DFT results

| crystal | case | theory | remark | solution energy (taking up bixbyite Lu2O3 and giving off monoclinic HfO2) [eV per Lu] |
|---|---|---|---|---|
| free-standing (001) slab of polar orthorhombic (Pca21) HfO₂ with 6 cation layers | polar axis along c, 1×2 supercell (52 Å²) with 2 OH⁻ adsorbed on the positive surface and 2 H⁺ on the negative surface, 2 Lu substituting for Hf and 1 oxygen vacancy, dopants in the outermost cation layer of the negative polar surface | one-shot HSE06 on r²SCAN+rVV10 orbitals and geometries | not checked against measurements | -0.212 |